Simulation summary

Calculations on BaCoO2Br in Cmcm with HSE06 hybrid DFT yield a calculated least direct gap of 3.68 eV.